First-principles data

Crystal  Space group  Case  Theory  Remark  Formation enthalpy [eV per atom]
rhombohedral LaYLuAlO6  R3  (1+1) SL  PBEsol  -  -3.35
monoclinic In2AlGaSb4  Pm  (2+2) SL  r²SCAN  -  -0.22
monoclinic GaAlO3  Cm  -  PBEsol  -  -2.53
monoclinic Ge4S2TeSe  Pm  (3+3) SL  r²SCAN  doubtful: it includes the strain energy of another functional's geometry  -0.14
orthorhombic MnFeCo2Pt2Ni2  Pmmm  (1+1) SL  PBE  -  -0.15
orthorhombic In2Al2SbAs2P  Pmm2  (3+3) SL  PBE  -  -0.28
MgCuSn  F-43m  -  r²SCAN  -  -0.19
monoclinic ZrTiTa2Si3Ge  Pm  (1+1) SL  optB88-vdW  doubtful: it includes the strain energy of another functional's geometry  -0.28
trigonal CdMgZn2S4  P3m1  -  PET-OMat-S+D3(BJ) (machine-learned potential)  -  -0.96
monoclinic TiNbMo2  C2/m  -  LDA+SOC  doubtful: it includes the strain energy of another functional's geometry  -0.06
SnGe  R-3m  -  SCAN  doubtful: it includes the strain energy of another functional's geometry  0.12
tetragonal ZrNbN2  P4/mmm  -  PBE  -  -1.33
rhombohedral B4N2AsP  R3m  (1+1) SL  PET-OMat-S (machine-learned potential)  -  -0.08
rhombohedral bismuth iron oxide  R3c  -  PBEsol  not the ground state  -1.26
hexagonal Ni2SnBi  P-6m2  (3+3) SL  LAK  doubtful: it includes the strain energy of another functional's geometry  0.12
MgZnSi2S6  P1  2 + 2 superlattice  PET-OMAD-S+D3(BJ) (machine-learned potential)  -  -0.88